Ga2Ru4Sc3Hf3 (space group I4/mmm, #139) / PBEsol / bulk modulus B0 151 GPa
Bi2TiZr6 (space group P-62m, #189) / HSEsol / bulk modulus B0 107 GPa
Rb6Na2Au4BiSb3 (space group Cm) / PET-OMat-S+D3(BJ) (machine-learned potential) / bulk modulus B0 19 GPa
AlAgAu4Mg2 (space group R-3m, #166) / PET-MAD-S 1.6 (machine-learned potential) / bulk modulus B0 99 GPa
GaAuSr4 (space group P4/mmm, #123) / PBEsol / bulk modulus B0 23 GPa
Sc5Sb3AsS (space group Imm2) / MACE-MPA-0 (machine-learned potential) / bulk modulus B0 68 GPa
ZnPb3STe3 (space group Amm2, #38) / PBEsol / bulk modulus B0 36 GPa
Cr2VNb5 (space group C2, #5) / PET-OMat-S (machine-learned potential) / bulk modulus B0 182 GPa
CoNiSi (space group Pnma) / r²SCAN / bulk modulus B0 236 GPa
SnRh4Y2Mg2Si3 (space group Cm, #8) / PET-OMat-S (machine-learned potential) / bulk modulus B0 105 GPa
Mg2GeSiN4 (space group Pmn21) / PBEsol / bulk modulus B0 166 GPa
V3MoRu12 (space group Imm2) / r²SCAN / bulk modulus B0 296 GPa
Ga2Co3 (space group P4/mmm, #123) / PBEsol / bulk modulus B0 202 GPa
TaAgSrS4 (space group P2_1/m, #11) / SevenNet-0 (machine-learned potential) (remark: doubtful: it relaxed to a cell whose proportions differ from the given one's by over 8%) / bulk modulus B0 12 GPa
Bi3Ca4SbSe8F4 (space group I4mm, #107) / SevenNet-l3i5+D3(BJ) (machine-learned potential) / bulk modulus B0 57 GPa
Ti2CoGa (space group P4/mmm) / PBEsol / bulk modulus B0 151 GPa
Pb5S2SeTe2 (space group C2/m, #12) / PBEsol / bulk modulus B0 51 GPa
Zn5TeS2Se2 (space group P1) / Stillinger-Weber (force field) / bulk modulus B0 79 GPa
CuK2Sb (space group Cmcm, #63) / HSE06 / bulk modulus B0 18 GPa
TaNi4Al5 (space group P4/mmm) / PBEsol / bulk modulus B0 172 GPa
TaNb2MoAs4 (space group P1) / PBEsol / bulk modulus B0 186 GPa
Fe8Zr2SiGe3 (space group Amm2, #38) / PBEsol / bulk modulus B0 204 GPa
Zn5SSe3Te (space group R3m) / PBEsol / bulk modulus B0 63 GPa
Al9Pd2Sr3 (space group Immm, #71) / PET-OMAD-S (machine-learned potential) / bulk modulus B0 58 GPa
MnLiTl2H6 (space group P-3m1, #164) / MACE-MPA-0 (machine-learned potential) / bulk modulus B0 15 GPa
GaIn2Zr3 (space group P4/mmm, #123) / r²SCAN / bulk modulus B0 104 GPa
GaAlK2Se4 (space group C2, #5) / PBEsol / bulk modulus B0 17 GPa
HfNb2WSi2 (space group Fmm2) / r²SCAN / bulk modulus B0 204 GPa
Ga4Au6SrBa (space group P6/mmm, #191) / PET-OMat-S (machine-learned potential) / bulk modulus B0 68 GPa
Zr4C2NO (space group Cmmm, #65) / HSE06 / bulk modulus B0 242 GPa
MnFe5Ni4 (space group P4/mmm) / MEAM (force field) / bulk modulus B0 173 GPa
Zr5C4N (space group Immm) / PBEsol / bulk modulus B0 244 GPa